When a sheet of WS2 (+1% uniaxial strain along a shortest lattice vector) is calculated with rSCAN, the strain energy E_s is 1.245 meV/atom and the 2D uniaxial stress σ (positive in tension) is 1.425 N/m.

We ran PET-OMat-S (machine-learned potential) on Ta5W2C7 (R-3m) (+2% uniaxial strain along [1-100]) and found that its strain energy E_s is 5.585 meV/atom and its stress along the uniaxial loading direction (positive for tension) is 7.776 GPa.

When SnGe3Si2N8 (Pm) (+0.8% uniaxial strain along [100]) is calculated with MACE-MPA-0 (machine-learned potential), the strain energy E_s is 0.357 meV/atom and the stress along the uniaxial loading direction (positive for tension) is 1.125 GPa.

When Rb2PtS2 (Immm) (-1.5% biaxial strain in the (001) plane) is calculated with DFT-PBE, the strain energy E_s is 3.942 meV/atom and the direction-averaged in-plane stress σ_ip (positive for tension) is -1.481 GPa.